Simulation summary

Crystal; Case; Theory; Absolute HOMO level on the vacuum scale, atom side [eV]; Bottom empty electronic level, measured from the vacuum level on the side where the atom sits [eV]
V adatom on freestanding 1H-MoS₂ (monolayer) with a triple S-column vacancy around one ring; as-landed position, N_sheet = 75 with PBC; HSE06+rVV10 on r²SCAN+rVV10 geometries; -5.87; -4.94